Formula  System  Theory  Remark  min(a_pc, b_pc, c_pc) [Å]  Intermediate pseudo-cubic cell parameter [Å]  Longest pseudocubic lattice constant [Å]
Ce-doped orthorhombic Pbcn HfO2 with 6.25% of cation sites doped  epitaxially strained to the (001) plane of the polar phase at -1% biaxial strain, in its own lowest-energy orientation, single Hf30Ce2O64 SQS  r2SCAN  not checked against measurements  5.007  5.216  5.696
vacancy-compensated antipolar Pbca-Hf0.5Zr0.5O2 (6.25 cation% Gd, 3.12 cation% Ti, 1.56% of O sites vacant)  fully relaxed, single Zr15Hf14Gd2TiO63 SQS  LDA  not checked against measurements  4.999  5.022  5.205
charge-compensated Al-doped tetragonal HfO2 (P42/nmc) with Al on 6.25% of cation sites and vacancies on 1.56% of O sites  epitaxially strained to the (001) plane of the polar phase at -2% biaxial strain, in its own lowest-energy orientation, single Hf30Al2O63 SQS  LDA  not checked against measurements; the tetragonal cell is distorted, and is tetragonal only on average  4.859  5.063  5.140
charge-compensated La-doped tetragonal Hf0.5Zr0.5O2 (P42/nmc) with La on 12.5% of cation sites and vacancies on 3.12% of O sites  epitaxially strained to the (001) plane of the polar phase at -2% biaxial strain, in its own lowest-energy orientation, single Hf14Zr14La4O62 SQS  PBEsol  not checked against measurements; the tetragonal cell is distorted, and is tetragonal only on average  5.004  5.173  5.212
Al:Hf0.5Zr0.5O2 in the antipolar Pbca phase, 6.25 cation% Al, with compensating V_O on 1.56% of O sites  epitaxially strained to the (111) plane of the polar phase at +3% biaxial strain, in its own lowest-energy orientation, single Hf15Zr15Al2O63 SQS  PBEsol  not checked against measurements  5.063  5.105  5.265
charge-compensated Ni-doped tetragonal HfO2 (P42/nmc) with Ni on 6.25% of cation sites and vacancies on 3.12% of O sites  fully relaxed, single Hf30Ni2O62 SQS  HSE06  not checked against measurements; the tetragonal cell is distorted, and is tetragonal only on average  5.068  5.072  5.150
polar orthorhombic (Pca21) HfO2 with Ba on 3.12% of the cation sites and compensating vacancies on 1.56% of the O sites  epitaxially strained to the (001) plane of the polar phase at +1% biaxial strain, in its own lowest-energy orientation, single Hf31BaO63 SQS  LDA  not checked against measurements  4.956  5.028  5.254
tetragonal (P42/nmc) ZrO2  clamped to the polar phase's (011) plane at +2% biaxial strain, in its own lowest orientation  LDA  not checked against measurements; the tetragonal cell is distorted, and is tetragonal only on average; the atoms moved further after the cell was relaxed, which leaves some stress  5.032  5.033  5.318
Er:HfO2 in the antipolar Pbca phase, 18.8 cation% Er, with compensating V_O on 4.69% of O sites  fully relaxed, single Hf26Er6O61 SQS  LDA  not checked against measurements; a more distorted form of the stress-free antipolar phase is lower  5.019  5.068  5.188
polar orthorhombic (Pca21) Hf0.5Zr0.5O2 with La on 6.25% of the cation sites and compensating vacancies on 1.56% of the O sites  epitaxially strained to the (111) plane of the polar phase at -1% biaxial strain, in its own lowest-energy orientation, single Hf15Zr15La2O63 SQS  r2SCAN+rVV10  not checked against measurements  5.050  5.101  5.254
centrosymmetric orthorhombic (Pbcn) HfO2 with Ca dopants on 3.12% of the metal sites and dopant-compensating vacancies on 1.56% of the O sites  epitaxially strained to the (001) plane of the polar phase at -2% biaxial strain, in its own lowest-energy orientation, single Hf31CaO63 SQS  r2SCAN  not checked against measurements  4.933  5.146  5.743
monoclinic (P21/c) HfO2 with Al on 6.25% of the cation sites and compensating vacancies on 1.56% of the O sites  stress-free, one quasi-random Hf30Al2O63 cell  r2SCAN  not checked against measurements  5.111  5.140  5.297
Sn-doped t-ZrO2 (P42/nmc, 18.8% Sn on cation sites)  fully relaxed, single Zr26Sn6O64 SQS  LDA  not checked against measurements  5.039  5.040  5.163
Sr:Hf0.5Zr0.5O2 in the antipolar Pbca phase, 3.12 cation% Sr, with compensating V_O on 1.56% of O sites  fully relaxed, single Zr16Hf15SrO63 SQS  LDA  not checked against measurements  4.973  5.043  5.206
ZrO2 in the antipolar Pbca phase with Ge substituting on 6.25% of cation sites and uncompensated V_O on 1.56% of O sites  fully relaxed, single Zr30Ge2O63 SQS  LDA  not checked against measurements  4.983  5.034  5.198
non-polar orthorhombic (Pbcn) HfO2 with Ti on 6.25% of the cation sites  stress-free, one quasi-random Hf30Ti2O64 cell  LDA  not checked against measurements  4.862  5.125  5.628
centrosymmetric orthorhombic (Pbcn) HfO2 with In dopants on 18.8% of the metal sites and dopant-compensating vacancies on 4.69% of the O sites  fully relaxed, single Hf26In6O61 SQS  PBEsol  not checked against measurements  4.950  5.228  5.666
polar orthorhombic (Pca21) HfO2  clamped to the polar phase's (001) plane at +1% biaxial strain, in its own lowest orientation  PBEsol  not checked against measurements  4.990  5.068  5.281
Ce-doped m-Hf0.5Zr0.5O2 (P21/c), 6.25 cat% Ce  epitaxially strained to the (001) plane of the polar phase at -1% biaxial strain, in its own lowest-energy orientation, single Hf15Zr15Ce2O64 SQS  PBEsol  not checked against measurements  5.011  5.208  5.341
Ga-V co-doped m-ZrO2 (P21/c), 6.25 cat% Ga and 6.25 cat% V  fully relaxed, single Zr28Ga2V2O64 SQS  r2SCAN+rVV10  not checked against measurements  5.110  5.142  5.348
Sr:Hf0.5Zr0.5O2 in the antipolar Pbca phase, 6.25 cation% Sr, with compensating V_O on 3.12% of O sites  fully relaxed, single Hf15Zr15Sr2O62 SQS  LDA  not checked against measurements  4.968  5.064  5.220
P21/c monoclinic phase of ZrO2 with Er dopants at 6.25% of cation sites and charge-neutralizing O vacancies at 1.56% of sites  epitaxially strained to the (111) plane of the polar phase at +2% biaxial strain, in its own lowest-energy orientation, single Zr30Er2O63 SQS  r2SCAN  not checked against measurements  5.015  5.172  5.354
Ge:ZrO2, tetragonal P42/nmc, 6.25% cation-site substitution, dopants ordered into adjacent cation planes in turn perpendicular to the polar-phase b axis  Zr30Ge2O64 cell at its equilibrium lattice parameters  HSE06  not checked against measurements  5.065  5.067  5.176
antipolar orthorhombic (Pbca) Hf0.5Zr0.5O2 with Ge on 6.25% of the cation sites and uncompensated vacancies on 3.12% of the O sites  stress-free, one quasi-random Hf15Zr15Ge2O62 cell  LDA  not checked against measurements  4.956  5.039  5.200